Simulation summary

## BaMgPd2Zn [I-4m2, No. 119]
DFT (r2SCAN) results
ρλ along the c-axis: 35.81 10⁻¹⁶ Ω m²

## LaYPd2Ga2 [P-3m1, No. 164], cell parameters taken from LaScPd2Ga2
DFT (r2SCAN) results
ρλ along the c-axis: 12.66 10⁻¹⁶ Ω m²

## YCu3P [P4mm, No. 99]
DFT (r2SCAN) results
ρλ along the c-axis: 17.38 10⁻¹⁶ Ω m²

## CaMg3La2 [P4/mmm, No. 123]
DFT (r2SCAN) results
ρλ along the c-axis: 26.11 10⁻¹⁶ Ω m²

## TiPtIn [P6_3/mmc, No. 194]
DFT (r2SCAN) results
ρλ along the c-axis: 5.227 10⁻¹⁶ Ω m²

## Cu3Te2 [R32, No. 155], cell parameters taken from Pd3Te2
DFT (r2SCAN) results
ρλ along the c-axis: 12.61 10⁻¹⁶ Ω m²

## Ni2In3 [P-3m1, No. 164]
DFT (r2SCAN) results
ρλ along the c-axis: 19.43 10⁻¹⁶ Ω m²

## YHfGe [P4/nmm, No. 129]
DFT (r2SCAN) results
ρλ along the c-axis: 64.08 10⁻¹⁶ Ω m²

## Mo5Cu [P4/mmm, No. 123]
DFT-PBEsol results
ρλ along the c-axis: 7.393 10⁻¹⁶ Ω m²

## ordered W1.5Mo0.5Ru [P4/mmm, No. 123], cell parameters taken from Nb3MoRu2
DFT-PBEsol results
ρλ along the c-axis: 11.00 10⁻¹⁶ Ω m²

## YRuIrSi2 [I-4m2]
DFT (r2SCAN) results
ρλ along the c-axis: 9.544 10⁻¹⁶ Ω m²

## Ca2AuB [R3m, No. 160], cell parameters taken from Ca2IrB
DFT (r2SCAN) results
remark: doubtful: two programs disagree under PBEsol
ρλ along the c-axis: 68.55 10⁻¹⁶ Ω m²

## Y2ScAg3 [P4/mmm, No. 123], cell parameters taken from Y2ScCu3
DFT (r2SCAN) results
ρλ along the c-axis: 12.88 10⁻¹⁶ Ω m²

## LiPtH [P4/mmm, No. 123]
DFT (r2SCAN) results
ρλ along the c-axis: 15.69 10⁻¹⁶ Ω m²

## BaCu2AsP [I4mm, No. 107]
DFT (r2SCAN) results
ρλ along the c-axis: 21.13 10⁻¹⁶ Ω m²

## ZrVAg [P4/nmm, No. 129]
DFT (r2SCAN) results
ρλ along the c-axis: 19.12 10⁻¹⁶ Ω m²

## InGeGaTe3 [P3m1]
DFT-PBEsol results
ρλ along the c-axis: 19.48 10⁻¹⁶ Ω m²

## V3Mo2Rh [P4/mmm, No. 123], cell parameters taken from Ta3Mo2Rh
DFT (r2SCAN) results
ρλ along the c-axis: 22.58 10⁻¹⁶ Ω m²

## TaPd2P2 [P-3m1, No. 164], cell parameters taken from ZrPd2P2
DFT (r2SCAN) results
ρλ along the c-axis: 11.36 10⁻¹⁶ Ω m²

## TaSi2 [P4/nmm, No. 129], cell parameters taken from TaGe2
DFT (r2SCAN) results
ρλ along the c-axis: 22.22 10⁻¹⁶ Ω m²

## SrAg4 [I4/mmm, No. 139]
DFT (r2SCAN) results
ρλ along the c-axis: 16.08 10⁻¹⁶ Ω m²

## TaTiSb [P4/nmm, No. 129], cell parameters taken from HfTiSb
DFT (r2SCAN) results
ρλ along the c-axis: 30.79 10⁻¹⁶ Ω m²

## Y2NiGa [P4/mmm]
DFT (r2SCAN) results
ρλ along the c-axis: 27.46 10⁻¹⁶ Ω m²

## Ta2VMo3 [P4/mmm, No. 123]
DFT (r2SCAN) results
ρλ along the c-axis: 7.610 10⁻¹⁶ Ω m²